DFT results

## AlMg3 in Pm-3m, #221
DFT-PBEsol results
enthalpy of formation: 0.01 eV/atom

## Zn2Cd3Mg3O8 in P4mm, #99
DFT-r2SCAN results
enthalpy of formation: -1.88 eV/atom

## TaCrSiC3 in P3m1
SCAN+rVV10 results
enthalpy of formation: 0.13 eV/atom

## Hf6Mo3TlIn2 in Cmmm
DFT-PBEsol results
enthalpy of formation: -0.20 eV/atom

## NbSc4Te4 in C2/m, #12
OFR2 results
remark: doubtful: it includes the strain energy of another functional's geometry
enthalpy of formation: -0.91 eV/atom

## Zn3CdSe3Te in P3m1, #156
DFT-HSE06 results
remark: doubtful: it includes the strain energy of another functional's geometry
enthalpy of formation: -0.72 eV/atom

## Ga2InBP4 in Cm, #8
DFT-r2SCAN results
enthalpy of formation: -0.27 eV/atom

## Mg2Cd2STe2Se in Amm2, #38
DFT-r2SCAN results
enthalpy of formation: -0.96 eV/atom

## InCuMgTeS2 in Cm, #8
DFT-r2SCAN results
enthalpy of formation: -0.82 eV/atom

## Al2Ni2Co4Nb3Ti in Cm, #8
SevenNet-l3i5 (machine-learned potential) results
enthalpy of formation: -0.35 eV/atom

## KAuH2 in R-3m
DFT-r2SCAN results
enthalpy of formation: -0.28 eV/atom

## YAuCuSi2 in I-4m2
DFT-r2SCAN results
enthalpy of formation: -0.63 eV/atom

## cuprite red copper oxide
SevenNet-0 (machine-learned potential) results
enthalpy of formation: -0.43 eV/atom
observed: formation enthalpy -168.6 kJ/mol (cuprite, 298 K)

## Zn2ScGa3O8 in R-3m
DFT-r2SCAN results
enthalpy of formation: -2.28 eV/atom

## InNbO4 (indium orthoniobate) in Cmmm, #65
DFT-HSE06 results
enthalpy of formation: -2.27 eV/atom

## Bi4As2SeS3 in Cm
SevenNet-l3i5 (machine-learned potential) results
enthalpy of formation: -0.21 eV/atom